When RbPrNb₂O₇ (space group Imma) is calculated with DFT-r2SCAN, the average atomic basin volume of rubidium from Bader analysis is 27.6 Å³, the average atomic basin volume of praseodymium from Bader analysis is 16.2 Å³, the average atomic basin volume of niobium from Bader analysis is 9.3 Å³ and the average atomic basin volume of oxygen from Bader analysis is 14.9 Å³.